DFT results

crystal, space group, functional, number of electrons in occupied 3d states per Zn atom, barycentre of the filled part of the Zn 3d band referenced to the Fermi energy [eV], number of electrons in occupied 4s states per Ge atom, barycentre of the filled part of the Ge 4s band referenced to the Fermi energy [eV], number of electrons in occupied 4p states per Ge atom, barycentre of the filled part of the Ge 4p band referenced to the Fermi energy [eV]
La2Cu4ZnGe3, P-4m2, r2SCAN, 10, -7.40, 1.5, -8.74, 3.3, -2.84